Ca3Sc2Si3O12 (space group Ia-3d)
functional: r²SCAN
volumetric mass density: 3.52 g cm⁻³
energy relative to the most stable decomposition products: -41 meV atom⁻¹
cohesive energy (E_coh): 6.58 eV per atom

K2WSe4 (space group Pnma)
functional: an optimally tuned hybrid (PBE-based)
tuned amount of Fock exchange in the short range: 30.6 %
spatial spread of the Wannier orbital on which the hybrid functional is tuned: 2.52 Å²

CsSi₄(SeH)₃Se₇ (space group P1, triclinic)
functional: DD-r2SCANH with spin-orbit coupling
DD-r2SCANH minimum direct gap minus fundamental gap: 0.08 eV

AgZn₃ (space group P6₃/mmc, hexagonal)
functional: r²SCAN
total magnetic moment per atom: 0.00 μB per atom

ordered GeSb₀.₅P₁.₅ (space group Pnma, orthorhombic), temperature: 300, bands: hse06, carriers: holes, doping: 19
functional: perturbation theory (r2SCAN)
high-frequency dielectric constant used as input to AMSET: 9.7

Pt3CuAl8 (space group I4/mmm)
functional: r²SCAN
volume: 16.8 Å³ per atom

Mg3Sb (space group Pm-3m)
functional: r2SCAN, harmonic
lowest Γ-point optical phonon frequency (r2SCAN, negative if imaginary): 108 cm^-1
highest Γ-point phonon frequency without LO-TO splitting (r2SCAN): 246 cm^-1
lowest wavenumber of the cell-doubling phonons calculated with r2SCAN (negative if imaginary): 64 cm^-1
largest imaginary phonon frequency (r2SCAN, given as negative, 0 if none): 0 cm^-1
highest phonon frequency calculated with r2SCAN: 278 cm^-1
r²SCAN mean phonon frequency: 152 cm^-1

KNaLi₂(SO₄)₂ (space group P3̄m1, trigonal)
functional: r²SCAN
optical dielectric constant: 2.18

Li₅Nd₉Ti₁₆O₄₈ (space group Pm, monoclinic)
functional: r²SCAN
optical dielectric constant: 5.34
wavenumber of the lowest optical phonon at the Γ point: 72 cm^-1
highest phonon frequency at Γ with the non-analytical term correction: 883 cm^-1
mean polar phonon frequency: 169 cm^-1

LiZnBO₃ (space group P1̄, triclinic)
functional: r2SCAN+rVV10
volume: 9.6 Å³ per atom

Tl₂BaS₂ (space group R3̄m, rhombohedral)
functional: perturbation theory for the dielectric response (r2SCAN)
ε∞ (polaron model input): 6.91

NaC₄N₃ (space group P1̄, triclinic)
functional: r²SCAN
volumetric mass density: 1.51 g cm⁻³
energy relative to the most stable decomposition products: 304 meV atom⁻¹
cohesive energy (E_coh): 5.62 eV per atom

K₃NbSe₄ (space group Pnma, orthorhombic)
functional: r2SCAN+rVV10
calculated Kane energy at the minimum direct band gap: 0.00 eV

NaAlBr4 (space group P212121)
functional: r2SCAN+rVV10
total magnetic moment per atom: 0.00 μB per atom

Ba2As (space group I4/mmm)
functional: r2SCAN+rVV10, from the optical spectrum
Drude plasma frequency: 2.43 eV

LiSn3Se4 (space group Pm-3m)
functional: anisotropic Eliashberg theory in PBEsol
critical temperature within the anisotropic Migdal–Eliashberg formalism: 4.1 K